We ran ωB97M-V//ωB97X-D3(BJ) on gaseous AsH2(NEt2) (name: (diethylamino)arsine) (remark: the ion is at best metastable) and found that its N 2p character of the added electron's orbital in the geometry-optimised anion is 50 %, its As 4p character of the added electron's orbital in the geometry-optimised anion is 32 % and its H 1s character of the added electron's orbital in the geometry-optimised anion is 10 %.